compound; case; theory; remark; BE(Cu 2p3/2) relative to the Fermi edge with single-line experimental calibration [eV]; binding energy offset of the copper 2p3/2 photoemission peak from the substrate's own peak [eV]
clean (111) surface of copper; "surface Cu atom (bonded to 9 Cu, and to Sn of the adsorbate; 0.1 Å below the adsorbate-free surface's top heavy atom) beside reacted SnI4 (split into I2Sn (on Cu) and 2 × I (on Cu)), θ = 1.14 nm⁻²"; RPBE ΔSCF on r2SCAN+rVV10 geometries; "its lab check passed, but had no case like this; other products may be lower"; 933.03; 0.22